gaseous SiHMe⁻, doublet, anion of: hydrido(methyl)silicon by ωB97X-D3(BJ) -> Si–H distance (center to ligand) 1.550 angstrom, silicon–carbon distance 1.967 angstrom, C–Si–H angle 95 °
isolated system of one neutral magnesium atom and one neutral germanium atom, lowest electronic state found, unrestricted calculation by scalar-relativistic CCSD(T) (remark: unlike r2SCAN's) -> twice the total spin projection (2S_z) at 0.9 Å 0.00
SiO2(101) (α-cristobalite, 4.9 single silanols/nm²), band of the O-H stretch of weakly hydrogen-bonded OH bonded to Hf and Si (one mode per cell) at the reacting site after the step Hf-O-H* + ZrCl4 → Hf-O-ZrCl3* + HCl (earlier: HfCl4 binds at O-H and loses Cl as HCl, then H2O replaces the grafted group's Cl with OH, releasing HCl (three times)), in-plane cell area of 1.6 nm² by r2SCAN+rVV10 (remark: the product may have lower forms) -> mean bond distance of the stretching bonds 0.978 angstrom, longitudinal Cartesian force constant between the bonded atoms 43.1 eV/Å², H···O hydrogen-bond length 2.31 angstrom
clean TiN(100), surface Ti atom (bonded to 5 N, and to O of the adsorbate; 0.1 Å above the adsorbate-free surface's top heavy atom) beside intact adsorbed benzaldehyde, adsorbed at an areal density of 0.86/nm² by r2SCAN+rVV10 -> min. Ti-N bond distance 2.10 angstrom, longest Ti–N bond length 2.25 angstrom, d(Ti–O_ads) 1.95 angstrom
gaseous Ge(CF3), name: (trifluoromethyl)germanium by binary-encounter-Bethe (BEB) theory on Hartree-Fock orbitals with an ωB97M-V threshold (remark: not checked against measurements) -> total electron ionization cross section at 70 eV 7.29 Å², total electron ionization cross section at 100 eV 7.44 Å², total electron ionization cross section at 200 eV 6.40 Å², total electron ionization cross section at 500 eV 4.06 Å², total electron ionization cross section at 1000 eV 2.55 Å²
Ru substituting for Al at the coincidence interface of RuAl(110) with N-terminated TiN(111), interface area per antisite atom 1.64 nm², commensurate at 13:21 surface cells, 11.3° twist, TiN strains 1.7% / -1.2% by DFT-r2SCAN (remark: not checked against measurements; an idealized interface, with no sites tried inside the TiN; the host has moments that may be an artifact) -> surface segregation energy E_seg^surf relative to the antisite in bulk RuAl, antisite on the RuAl fracture surface (negative if bound) -0.09 eV
single Sn atom on free-standing graphene with a mono-H-terminated divacancy (4 rim atoms, one H each) by rev-vdW-DF2 on r2SCAN+rVV10 geometries (remark: the same calculation in r2SCAN+rVV10 missed its lab check) -> binding strength at the deepest site, measured from the isolated atom (positive if bound) 1.20 eV, transition-state energy relative to the isolated atom, for passage through the sheet 1.62 eV, ΔE at the most stable site, relative to an adatom on the defect-free sheet -0.73 eV, transition-state energy for passing through the sheet, relative to an adatom on the pristine sheet 2.09 eV
rocksalt MgO with 2 Mg replaced by Be in a supercell of 16 formula units, lowest arrangement found, stress-free, space group Cc, pseudocubic axes a ≤ b ≤ c by PBEsol on r2SCAN+rVV10 geometries (remark: not checked against measurements) -> avg. O Born effective charge (BEC, aa component) -1.97 e, bb component of the Born effective charge tensor averaged over O sites -1.97 e, mean cc component of the Born effective charge tensor of O -1.95 e
Sb single atom + V_Se(top) + V_Se(bottom), nearest pair, in free-standing 1T-PtSe2 monolayer, at the site where it adsorbs by r2SCAN+rVV10 (remark: this method missed its lab check) -> out-of-plane distance from the centre plane of the sheet 1.61 angstrom
Re2P (Pnma, no. 62), r²SCAN geometry, b < a < c setting by LAK + Boltzmann transport with a constant relaxation time (remark: the same calculation in r2SCAN missed its lab check on Hall coefficients for a constant mean free path) -> initial slope dρ_H/dB of the ordinary Hall resistivity for B ∥ a at 295 K (negative if electron-like) -2.51 ×10⁻¹⁰ m³/C, weak-field ordinary Hall coefficient at 295 K with the magnetic field along the b axis -2.87 ×10⁻¹⁰ m³/C, ordinary Hall resistivity per unit field ρH/B at 295 K for weak B along c (negative for electron-like conduction) 0.434 ×10⁻¹⁰ m³/C, ordinary Hall effect (OHE) coefficient averaged over orientations at 295 K (weak field, negative for electrons) -1.65 ×10⁻¹⁰ m³/C
SiH2I2(a) → SiH2I(a) + I(a) on Si-terminated t-MoSi2(112) predosed to a coverage of 12.1 O atoms/nm², in-plane cell area 1.24 nm² by harmonic transition-state theory on RPBE//rev-vdW-DF2 (remark: the surface itself rearranges; the layer has a lower arrangement that the search missed; the barrier may be too high, as the path starts above the reactants' lowest state; the layer rearranges into a higher form than its reference, and a lower one may exist; may include a further rebuilding of the surface; the reactant is unbound in this method, so this means little) -> log10 of the forward rate constant in s⁻¹ at 200 °C -25.7, log10 of the forward rate constant in s⁻¹ at 300 °C -19.0, log10 of the forward rate constant in s⁻¹ at 400 °C -14.3
monoclinic (P21/c) ZrO2 with Ba on 3.12% of the cation sites and compensating vacancies on 1.56% of the O sites, clamped to the polar phase's (001) plane at +3% biaxial strain, in its own lowest orientation, one quasi-random Zr31BaO63 cell by HSE06 on r2SCAN+rVV10 geometries (remark: not checked against measurements) -> theoretical electronic band gap (counting any defect levels) 5.2 eV
corundum (Al2O3), Sn_Al center, defect charge -1, concentration 1e20 cm⁻³, carrier-phonon scattering not included by PBEsol (partly with r2SCAN force constants) + T-matrix and Boltzmann transport (remark: the same calculation in r2SCAN missed its lab check on dopants that give free carriers; the defect's scattering is probably a little low; may not be converged in the phonon mesh) -> 300 K lattice thermal conductivity k⊥c 24.7 W m⁻¹ K⁻¹, lattice contribution to the thermal conductivity in the c direction at 300 K 25.0 W m⁻¹ K⁻¹
the gas-phase dissociative ionization e⁻ + AlMe2(PH3) → AlMe2⁺ + PH3 + 2 e⁻ by CCSD(T)//ωB97X-D3(BJ) (remark: not checked against measurements) -> thermochemical threshold at 0 K 6.57 eV
MgO, Li_i center, defect charge +1, concentration 1e20 cm⁻³, carrier-phonon scattering not included by HSE06 (partly with r2SCAN force constants) + T-matrix and Boltzmann transport (remark: the same calculation in r2SCAN missed its lab check on dopants that give free carriers; the defect's scattering is probably a little low) -> lattice thermal conductivity κL at 200 K 64.8 W m⁻¹ K⁻¹, lattice thermal conductivity κL at 400 K 32.8 W m⁻¹ K⁻¹, lattice thermal conductivity κL at 600 K 21.6 W m⁻¹ K⁻¹
zinc-blende AlAs (F-43m), Sn on Al's site, charge +1, no free-carrier scattering, 1e20 defects/cm³, 300 K, relaxation-time approximation by r2SCAN + T-matrix and Boltzmann transport (remark: this method missed its lab check on dopants that give free carriers; the defect's scattering is probably a little low) -> frequency at which the cumulative κL reaches 50% of its total 2.0 THz, cutoff phonon mean free path for 50% accumulation of κ_lat 140 nm